Calculated properties

DFT (r2SCAN) run on GaSb:S (F-43m, N_S = 5.5×10²⁰ cm⁻³, 3.12% of Sb sites), periodic impurity array (q = 0), undoped r2SCAN+rVV10 latt. params., w/o SOC (remark: the same calculation in HSE06 missed its lab check) finished: calculated Eg(charged) − Eg(neutral) for the undoped host with as many extra electrons in jellium = 0.000 eV
HSE06 on r2SCAN geometries run on InSb (F-43m) with Si on 3.12% of the In sites (4.5×10²⁰ cm⁻³), periodic array of neutral dopants, at the undoped r2SCAN+rVV10 lattice, no spin-orbit coupling (remark: this method missed its lab check) finished: calculated Eg(charged) − Eg(neutral) for the undoped host with as many extra electrons in jellium = -0.012 eV
DFT (r2SCAN) run on GaAlAs2 (space group P-4m2) in which S replaces 1.56% of the As atoms (3.4×10²⁰ cm⁻³), chemically ordered alloy, periodic neutral impurities, r2SCAN lattice of the undoped host, spin-orbit coupling neglected (remark: the same calculation in HSE06 missed its lab check) finished: calculated Eg(charged) − Eg(neutral) for the undoped host with as many extra electrons in jellium = -0.002 eV
DFT (r2SCAN) run on Sn_Ga-doped α-Ga2O3 (R-3c) at 3.12% Ga-site occupancy (1.3×10^21 cm^-3), non-SOC calculation, ordered array of neutral impurities, host at its undoped r2SCAN lattice constants (remark: the same calculation in HSE06 missed its lab check) finished: calculated Eg(charged) − Eg(neutral) for the undoped host with as many extra electrons in jellium = -0.018 eV, optical effective mass m*_opt of the dopant-free host with as many extra electrons and a uniform neutralizing background = 0.437 m0, unscreened plasma frequency of the undoped host with the same number of electrons in a jellium background = 2.02 eV
LAK on r2SCAN geometries run on AlAs:Be (F-43m, N_Be = 6.8×10²⁰ cm⁻³, 3.12% of Al sites), non-SOC calculation, ordered array of neutral impurities, host at its undoped r2SCAN lattice constants (remark: the same calculation in HSE06 missed its lab check) finished: calculated change in Eg on adding as many holes to the undoped host in jellium = 0.021 eV, Drude effective mass of the pure host with as many valence-band holes on a homogeneous negative background = 0.571 m0, bare plasma energy of the undoped host with the same number of holes in jellium = 1.28 eV
r2SCAN on r2SCAN+rVV10 geometries run on HfS2 (P-3m1) with N on 1.04% of the S sites (3.1×10²⁰ cm⁻³), bulk layered crystal, periodic array of neutral dopants, at the undoped r2SCAN+rVV10 lattice, no spin-orbit coupling (remark: the same calculation in HSE06 missed its lab check) finished: calculated change in Eg on adding as many holes to the undoped host in jellium = 0.011 eV, Drude effective mass of the pure host with as many valence-band holes on a homogeneous negative background = 0.820 m0, bare plasma energy of the undoped host with the same number of holes in jellium = 0.722 eV
TASK on r2SCAN geometries run on BAs:C (F-43m, N_C = 5.7×10²⁰ cm⁻³, 1.56% of As sites), non-SOC calculation, ordered array of neutral impurities, host at its undoped r2SCAN lattice constants (remark: the same calculation in HSE06 missed its lab check) finished: calculated change in Eg on adding as many holes to the undoped host in jellium = 0.010 eV, Drude effective mass of the pure host with as many valence-band holes on a homogeneous negative background = 0.292 m0, bare plasma energy of the undoped host with the same number of holes in jellium = 1.64 eV
TASK on r2SCAN geometries run on Ta-doped ZnO (P63mc, 1.39% of Zn sites substituted, 5.9×10²⁰ cm⁻³), periodic dopant array, charge state q = 0, cell fixed to the undoped r2SCAN lattice, local symmetry 3m, no SOC (remark: the same calculation in HSE06 missed its lab check; another form is close in energy, and other methods may prefer it) finished: calculated Eg(charged) − Eg(neutral) for the undoped host with as many extra electrons in jellium = -0.029 eV, increase in the absorption threshold energy on adding the same number of electrons to the undoped host in jellium = 0.857 eV, optical effective mass m*_opt of the dopant-free host with as many extra electrons and a uniform neutralizing background = 0.397 m0, unscreened plasma frequency of the undoped host with the same number of electrons in a jellium background = 1.43 eV
DFT (r2SCAN) run on Y-doped ZnO (P63mc, 1.39% of Zn sites substituted, 5.9×10²⁰ cm⁻³), non-SOC calculation, ordered array of neutral impurities, host at its undoped r2SCAN lattice constants (remark: the same calculation in HSE06 missed its lab check) finished: calculated Eg(charged) − Eg(neutral) for the undoped host with as many extra electrons in jellium = -0.012 eV, increase in the absorption threshold energy on adding the same number of electrons to the undoped host in jellium = 0.947 eV, optical effective mass m*_opt of the dopant-free host with as many extra electrons and a uniform neutralizing background = 0.395 m0, unscreened plasma frequency of the undoped host with the same number of electrons in a jellium background = 1.43 eV
TASK on r2SCAN geometries run on β-Ga2O3 (C2/m) with I on 5.56% of the O sites (3.2×10²¹ cm⁻³), periodic array of neutral dopants, site beside 3 Ga (1 of them tetrahedral), at the undoped r2SCAN lattice, no spin-orbit coupling (remark: the same calculation in HSE06 missed its lab check) finished: calculated Eg(charged) − Eg(neutral) for the undoped host with as many extra electrons in jellium = -0.112 eV, increase in the absorption threshold energy on adding the same number of electrons to the undoped host in jellium = 1.733 eV, optical effective mass m*_opt of the dopant-free host with as many extra electrons and a uniform neutralizing background = 0.593 m0, unscreened plasma frequency of the undoped host with the same number of electrons in a jellium background = 2.72 eV
LAK on r2SCAN geometries run on wurtzite CdS (P63mc) with Br on 1.39% of the S sites (2.8×10²⁰ cm⁻³), periodic array of neutral dopants, at the undoped r2SCAN+rVV10 lattice, no spin-orbit coupling (remark: the same calculation in HSE06 missed its lab check) finished: calculated Eg(charged) − Eg(neutral) for the undoped host with as many extra electrons in jellium = 0.000 eV, increase in the absorption threshold energy on adding the same number of electrons to the undoped host in jellium = 0.715 eV, optical effective mass m*_opt of the dopant-free host with as many extra electrons and a uniform neutralizing background = 0.317 m0, unscreened plasma frequency of the undoped host with the same number of electrons in a jellium background = 1.10 eV
LAK on r2SCAN geometries run on cubic SrTiO3 (Pm-3m) doped with Sb on 3.7% of the Ti sites (6.2×10²⁰ cm⁻³), non-SOC calculation, ordered array of neutral impurities, host at its undoped r2SCAN lattice constants (remark: the same calculation in HSE06 missed its lab check; forms that distort the whole host were lower) finished: calculated Eg(charged) − Eg(neutral) for the undoped host with as many extra electrons in jellium = 0.053 eV, optical effective mass m*_opt of the dopant-free host with as many extra electrons and a uniform neutralizing background = 0.750 m0, unscreened plasma frequency of the undoped host with the same number of electrons in a jellium background = 1.07 eV
LAK on r2SCAN geometries run on AlAs:Cd (F-43m, N_Cd = 6.8×10²⁰ cm⁻³, 3.12% of Al sites), non-SOC calculation, ordered array of neutral impurities, host at its undoped r2SCAN lattice constants (remark: the same calculation in HSE06 missed its lab check) finished: calculated change in Eg on adding as many holes to the undoped host in jellium = 0.021 eV, Drude effective mass of the pure host with as many valence-band holes on a homogeneous negative background = 0.571 m0, bare plasma energy of the undoped host with the same number of holes in jellium = 1.28 eV
DFT (r2SCAN) run on heavily doped Ge (Fd-3m) with Cd substituting for 0.781% of the host atoms (3.4×10²⁰ cm⁻³), neutral dopants in a periodic supercell, undoped r2SCAN lattice parameters, without SOC, CBM taken at L (remark: the same calculation in HSE06 missed its lab check; the band edge that is followed isn't the host's outermost in this method) finished: calculated change in Eg on adding as many holes to the undoped host in jellium = 0.008 eV
TASK on r2SCAN geometries run on Sn_Ga-doped α-Ga2O3 (R-3c) at 6.25% Ga-site occupancy (2.6×10^21 cm^-3), non-SOC calculation, ordered array of neutral impurities, host at its undoped r2SCAN lattice constants (remark: the same calculation in HSE06 missed its lab check) finished: calculated Eg(charged) − Eg(neutral) for the undoped host with as many extra electrons in jellium = -0.072 eV, optical effective mass m*_opt of the dopant-free host with as many extra electrons and a uniform neutralizing background = 0.537 m0, unscreened plasma frequency of the undoped host with the same number of electrons in a jellium background = 2.58 eV
HSE06 on r2SCAN geometries run on diamond-cubic Ge (Fd-3m) with 3.12% of its atoms replaced by V (1.4×10²¹ cm⁻³), neutral dopants in a periodic supercell, undoped r2SCAN lattice parameters, without SOC, CBM taken at L (remark: this method missed its lab check; the band edge that is followed isn't the host's outermost in this method) finished: calculated change in Eg on adding as many holes to the undoped host in jellium = -0.017 eV